With DFT-PBEsol, we obtain for ZrN (Fm-3m) (on the lattice of TiN) (remark: without LO-TO splitting) a maximum zone-center phonon frequency (no LO-TO splitting) of 744 cm-1.

Calculations on Na2H2OSe (No. 6) (pressurized to 8 GPa) with DFT-PBE yield an electron effective mass m* of 0.31 m0.

In experiments on PbCl2 (Pnma), the density is 5.85 g/cm³ (293 K). Calculations on PbCl2 (No. 64) with rev-vdW-DF2 yield a ρ of 4.859 g/cm^3, a mean distance to the closest neighbouring atom of 2.908 Å, a unit-cell edge length a of 4.407 Å, a b-axis length of 7.389 Å and a mean distance d_avg of the 3 nearest atoms from the Cl site of 2.917 Å.

Calculations on ordered Mg0.4Zn0.6O (No. 8) (+1.2% equibiaxial strain in (001)) with DFT-PBEsol yield an electron effective mass m* of 0.23 m0.

With DFT-PBEsol, we obtain for Ir2RhNiAl4 (No. 99) (+0.75% equibiaxial strain in (001)) an average DOS within approximately ±0.2 eV of the Fermi level of 0.391 states/eV per atom.

With DFT-PBE, we obtain for Cu2SeSO8 (No. 38) (-3% (001) biaxial strain, out-of-plane dimension fixed) a magnetic moment per atom of 0.2 μB per atom.

With PET-OMAD-S (machine-learned potential), we obtain for TiSiC2 (No. 156) (25% unlike-species pairs, P3m1 ordering) an E_f of -0.1 eV atom⁻¹.

With DFT-PBE, we obtain for MgZn2O3 (No. 10) an E_f of -1.7 eV atom⁻¹.

With DFT-PBEsol, we obtain for AuBiTe2 (No. 160) (remark: doubtful) a cell length c of 23.34 Å.

With DFT-PBEsol, we obtain for Cd5HgSe6 (No. 164) (pressurized to 2 GPa) a volume change of -2.654 %.

Calculations on ordered SrSn0.5Ge0.5F4 (No. 99) with MS2 yield an electron effective mass m* of 0.70 m0.

Calculations on ordered PbSe0.8Te0.2 (No. 12) (pressurized to 0.5 GPa) with DFT-PBEsol (remark: doubtful: the gap is so narrow that the bands may be inverted) yield an electron effective mass m* of 0.10 m0.